Computed values

Task: estimate the LDA result for V2WSi6 [C222] (+1% uniaxial strain along [001]).
Answer: calculated band gap 0.00 eV

Q: What does r2SCAN+D4+SOC give for Cu₂CdSiS₂Se₂ [C2] (+2.25% shear strain between [100] and [010])?
A: The hole mass (harmonic mean over directions) is 0.432 m_e, the energy relative to the unstrained cell is 1.290 meV/atom and the shear stress is 0.900 GPa.

Task: estimate the PET-MAD-S 1.6 (machine-learned potential) result for MgLi₂SiS₄ [C2].
Answer: volume 20.3 Å³/atom

Task: estimate the r²SCAN result for BeCaO₂ [I4̄2d].
Answer: calculated band gap 5.42 eV

Task: estimate the PBE0 result for Li₂CsAsI₆ [R3̄].
Answer: calculated band gap 4.11 eV

Task: estimate the GGA-PBEsol result for Mn6O [P-31m].
Answer: bulk modulus 306 GPa

Q: What does GGA-PBEsol give for Mg2Cd2HgTe5 [Cm] (-1% biaxial strain in the (001) plane)?
A: The volume is 33.7 Å³/atom.

Task: estimate the GGA-PBEsol result for TaWHf₂C₄ [C2/m].
Answer: density 14.16 g/cm³, mean distance to the nearest neighbour 2.221 Å, lattice constant a 10.57 Å, lattice constant b 3.166 Å, lattice constant c 5.480 Å and β of the conventional cell 99.91 °